Pb2MgHgS4 (Pmm2) was studied in r2SCAN meta-GGA, where its density equals 6.873 g/cm³, its mean distance to the nearest neighbour equals 2.721 Å, its lattice constant a equals 3.938 Å, its lattice constant b equals 5.851 Å, its lattice constant c equals 8.048 Å and its mean distance from the Hg site to its 6 nearest neighbours equals 2.783 Å. Within HSE06 hybrid DFT, zinc-blende BeS (+2% biaxial strain in the (001) plane) is found to have a density of 2.334 g/cm³, a mean distance to the nearest neighbour of 2.118 Å, a shortest distance from S to its first shell of neighbours of 2.118 Å, a longest distance from S to its first shell of neighbours of 2.118 Å and a strain normal to the (001) plane of -1.564 %. In experiments on unstrained BeS (cubic, F-43m), the density is 2.36 g/cm³ (298 K). Within r2SCAN meta-GGA, ZrCu2Ni2In (P-4m2) is found to have a density of 8.911 g/cm³, a mean distance to the nearest neighbour of 2.576 Å, a lattice constant a of 4.918 Å, a lattice constant c of 6.942 Å and a mean distance from the Zr site to its 16 nearest neighbours of 2.914 Å. Within r2SCAN meta-GGA, CdIn2GeBi4 (I-42m) is found to have a density of 7.076 g/cm³, a mean distance to the nearest neighbour of 2.822 Å, a lattice constant a of 6.692 Å, a lattice constant c of 13.11 Å and a mean distance from the Bi site to its 4 nearest neighbours of 2.879 Å. ZnCoS2 (P-4m2) was studied in rVV10, where its density equals 4.095 g/cm³, its mean distance to the nearest neighbour equals 2.366 Å, its lattice constant a equals 3.957 Å, its lattice constant c equals 4.881 Å and its mean distance from the S site to its 4 nearest neighbours equals 2.366 Å. Within r2SCAN meta-GGA, Ta6InBi (Pm-3) is found to have a density of 15.43 g/cm³, a mean distance to the nearest neighbour of 2.736 Å, a lattice constant a of 5.333 Å and a mean distance from the Ta site to its 14 nearest neighbours of 3.099 Å. Within DFT (PBEsol), FePd3B4 (Pmm2) is found to have a density of 9.103 g/cm³, a mean distance to the nearest neighbour of 2.019 Å, a lattice constant a of 3.078 Å, a lattice constant b of 3.209 Å, a lattice constant c of 7.727 Å and a mean distance from the Pd site to its 7 nearest neighbours of 2.321 Å. Within r2SCAN meta-GGA, Mo4SiC2P (P-6m2) is found to have a density of 7.594 g/cm³, a mean distance to the nearest neighbour of 2.248 Å, a lattice constant a of 3.150 Å, a lattice constant c of 11.88 Å and a mean distance from the Mo site to its 3 nearest neighbours of 2.138 Å. PtTiGeSi (P4mm) was studied in r2SCAN meta-GGA, where its density equals 9.315 g/cm³, its mean distance to the nearest neighbour equals 2.565 Å, its lattice constant a equals 3.428 Å, its lattice constant c equals 5.214 Å and its mean distance from the Ti site to its 6 nearest neighbours equals 2.644 Å. Within rVV10, CAl4I6O (R3m) is found to have a density of 3.513 g/cm³, a mean distance to the nearest neighbour of 2.284 Å, a lattice constant a of 13.40 Å, a lattice constant c of 8.183 Å and a mean distance from the I site to its first shell of neighbours of 2.583 Å. Within HSE06 hybrid DFT, Ag2HfSO6 (Fm-3m) is found to have a density of 8.370 g/cm³, a mean distance to the nearest neighbour of 1.897 Å, a lattice constant a of 7.456 Å and a mean distance from the S site to its 6 nearest neighbours of 1.660 Å. Within DFT (PBEsol), Mn2Ir3Zn (P4/mmm) (remark: not the ground state) is found to have a density of 16.25 g/cm³, a mean distance to the nearest neighbour of 2.554 Å, a lattice constant a of 2.664 Å, a lattice constant c of 10.83 Å and a mean distance from the Mn site to its 12 nearest neighbours of 2.595 Å. Pt16ZrBi (C2/m) was studied in DFT (PBEsol), where its density equals 20.10 g/cm³, its mean distance to the nearest neighbour equals 2.776 Å, its lattice constant a equals 9.322 Å, its lattice constant b equals 8.435 Å, its lattice constant c equals 7.951 Å and its β of the conventional cell equals 115.3 °. Mg4IrPdIn2 (P-6m2) was studied in r2SCAN meta-GGA, where its density equals 6.644 g/cm³, its mean distance to the nearest neighbour equals 2.718 Å, its lattice constant a equals 4.621 Å, its lattice constant c equals 8.454 Å and its mean distance from the Pd site to its 11 nearest neighbours equals 2.908 Å. Within r2SCAN meta-GGA, KLaO2 (P6_3/mmc) is found to have a density of 4.678 g/cm³, a mean distance to the nearest neighbour of 2.561 Å, a lattice constant a of 3.703 Å, a lattice constant c of 12.56 Å and a mean distance from the La site to its 6 nearest neighbours of 2.454 Å. As measured, KLaO2 (α-NaFeO2 type, R-3m) has a density of 4.68 g/cm³ (powder, directly measured, not X-ray density). SrAg2SiTe3Se (P1) was studied in r2SCAN meta-GGA, where its density equals 5.561 g/cm³, its mean distance to the nearest neighbour equals 2.612 Å, its lattice constant a equals 6.655 Å, its lattice constant b equals 6.795 Å, its lattice constant c equals 6.818 Å and its mean distance from the Te site to its first shell of neighbours equals 2.525 Å. Within r2SCAN meta-GGA, YLuCu2Te4 (P2/m) is found to have a density of 6.721 g/cm³, a mean distance to the nearest neighbour of 2.709 Å, a lattice constant a of 6.909 Å, a lattice constant b of 4.314 Å, a lattice constant c of 7.479 Å and a β of the conventional cell of 92.37 °. Within r2SCAN meta-GGA, LiNbCoAl (P4_2/mmc) is found to have a density of 5.757 g/cm³ and a mean distance to the nearest neighbour of 2.591 Å. Hg5S3Se2 (Cm) was studied in r2SCAN meta-GGA, where its density equals 7.585 g/cm³, its mean distance to the nearest neighbour equals 2.587 Å, its lattice constant a equals 14.17 Å, its lattice constant b equals 4.271 Å, its lattice constant c equals 10.46 Å and its β of the conventional cell equals 119.6 °. Ni7AuIn4 (P-6m2) was studied in r2SCAN meta-GGA, where its density equals 10.18 g/cm³, its mean distance to the nearest neighbour equals 2.531 Å, its lattice constant a equals 4.353 Å, its lattice constant c equals 10.61 Å and its mean distance from the Au site to its 11 nearest neighbours equals 2.771 Å. VPt2S2Se4 (P3m1) (spins alternating (10-10) planes) was studied in r²SCAN+D3(BJ), where its density equals 7.570 g/cm³ and its mean distance to the nearest neighbour equals 2.464 Å. BaCoS2O8 (R-3) was studied in r2SCAN meta-GGA, where its density equals 4.272 g/cm³, its mean distance to the nearest neighbour equals 1.645 Å, its lattice constant a equals 4.888 Å, its lattice constant c equals 21.89 Å and its mean distance from the Co site to its 6 nearest neighbours equals 2.090 Å. MnFe8Pt3 (Pmmm) was studied in DFT (PBEsol) (remark: not the ground state), where its density equals 12.13 g/cm³, its mean distance to the nearest neighbour equals 2.569 Å, its lattice constant a equals 3.625 Å, its lattice constant b equals 3.731 Å, its lattice constant c equals 11.00 Å and its mean distance from the Pt site to its 14 nearest neighbours equals 2.745 Å. Zr2Si3C2Ge3 (R3m) was studied in r2SCAN meta-GGA, where its density equals 4.658 g/cm³, its mean distance to the nearest neighbour equals 2.182 Å, its lattice constant a equals 3.466 Å, its lattice constant c equals 52.28 Å and its mean distance from the Zr site to its first shell of neighbours equals 2.571 Å.